{"formula": "Ge2Te5Y2", "sg": "P-3m1", "case": "-0.5% [1-100] uniaxial strain", "xc": "PBE0@PBE", "calculated VBM–CBM gap [eV]": 1.89}
{"formula": "Cd4S3SnTe2", "sg": "I4mm", "case": "P = 0.5 GPa", "xc": "DFT-PBE", "calculated VBM–CBM gap [eV]": 0.00}